Calculated properties

solid Zr(C6H7N2)2(NMe2)2 (C6H7N2 has SMILES CN=c1cccc[n-]1), molecular crystal, space group Fdd2, 2 formula units per primitive cell, hypothetical packing copied from the Ti analogue
functional: rev-vdW-DF2
average Zr-N bond distance: 2.225 Å
shortest intermolecular d(C···H): 2.69 Å
shortest nonbonded H...H distance between molecules: 2.16 Å
shortest intermolecular d(N···H): 2.83 Å